Computed values

At the HSE06@PBE level, cubic YCaNa3Se4 [P-43m] shows a calculated energy band gap of 3.32 eV. According to DFT-PBE, tetragonal Al2CuTa [I4/mmm] ([100]–[001] shear strain: +1.12%) has a mean nearest-neighbour (NN) spacing of 2.696 Å, a shortest Cu–neighbor distance in the first coordination shell of 2.697 Å and a longest Cu–neighbour distance in the first coordination sphere of 2.891 Å. At the rSCAN level, hexagonal GaLiGe [P6_3mc] (ε_biax = +1% in the (0001) plane) shows a strain energy per atom of 1.791 meV atom⁻¹ and an average of the two in-plane principal stresses (tension taken as positive) of 1.617 GPa. According to rev-vdW-DF2, trigonal CrSSe [P3m1] (ε_biax = -3% in the (0001) plane) has a strain along the (0001) plane normal of 3.506 %.